{"formula": "CrTiVO6", "sg": "P42nm", "case": "double counting: following, bands: r2scan, kelvin: 600, wavelength: 633", "xc": "r2SCAN+DMFT at 600 K with no U on the anions", "PM-state gap in the DMFT optical-response calculation [eV]": 1.2, "R(633 nm) from DMFT [%]": 26, "DMFT absorption coefficient at 633 nm [per μm]": 15.6, "photon energy at which an insulator's DMFT absorption coefficient reaches 5 μm⁻¹ [eV]": 1.5, "DMFT-calculated solar absorptivity of the insulator at a film thickness of 200 nm [%]": 61}
{"formula": "MgV2O5", "sg": "Cmcm", "case": "double counting: following, bands: r2scan, kelvin: 600, wavelength: 633", "xc": "r2SCAN+DMFT at 600 K with no U on the anions", "PM-state gap in the DMFT optical-response calculation [eV]": 1.4, "R(633 nm) from DMFT [%]": 14, "DMFT absorption coefficient at 633 nm [per μm]": 5.8, "photon energy at which an insulator's DMFT absorption coefficient reaches 5 μm⁻¹ [eV]": 1.9, "DMFT solar absorptance of a 200 nm film [%]": 34}